DFT results

crystal	symmetry	system	theory	remark	result	measured
ordered In0.2Ga0.8P0.8As0.2	Cm	-	SCAN+rVV10	-	calculated smallest direct gap 1.439 eV	-
Sr2CaIn2As4	C2/m	(010) face, film 8.5 angstroms in thickness	HSE06	-	calculated smallest direct gap 0.350 eV	-
MgCdZnTe3	-	(010)-oriented slab, ca. 9 Å thick, in the ordered crystal's own setting, outermost Te sites occupied by S	HISS	-	calculated smallest direct gap 2.683 eV	-
YInSe3	R3m	sheet, 1 layer	rVV10	-	calculated smallest direct gap 0.289 eV	-
KLi2AcBi2	P-3m1	(11-20) surface, 4.9 Å film	HSE06	-	calculated smallest direct gap 1.221 eV	-
Rh2MoO6	P4_2/mnm	(001) face, film 9.0 angstroms in thickness	HISS	doubtful	calculated smallest direct gap 1.167 eV	-
Tl2PdClBr3	Amm2	(010) surface, 10.1 Å film	HSE06	-	calculated smallest direct gap 2.379 eV	-
NaCuC2	P4/mmm	(110) face, film 7.9 angstroms in thickness	HISS	-	calculated smallest direct gap 2.936 eV	-
In2AlN3	P-3m1	-	HISS	-	calculated smallest direct gap 3.128 eV	-
CaO3	Aea2	(010) face, film 9.1 angstroms in thickness	PBEsol	-	calculated smallest direct gap 2.497 eV	-
ullmannite-type IrSbSe	P2_13	(001) face, film 9.3 angstroms in thickness	HSE06	-	calculated smallest direct gap 0.927 eV	-
orange HgI2	I4_1/amd	free-standing 2D crystal, 2-layer stack	HISS	-	calculated smallest direct gap 2.901 eV; hole mass (harmonic mean over directions) 0.787 m_e	bulk HgI2 (tetragonal (red), P42/nmc): band gap 2.1 eV (single crystal)
InSnBr3	R-3	(10-11) face, film 12.8 angstroms in thickness	HSE06	-	calculated smallest direct gap 2.548 eV	-
CaSn2Se3	C2/m	-	HSE06	-	calculated smallest direct gap 1.030 eV; hole mass (harmonic mean over directions) 0.148 m_e	-
ordered Si0.5Ge0.5	C2	-	GLLB-SC	-	calculated smallest direct gap 1.537 eV	-
Bi3SbS2Te4	Pm	free-standing 2D crystal, 2-layer stack	LDA	-	calculated smallest direct gap 0.365 eV	-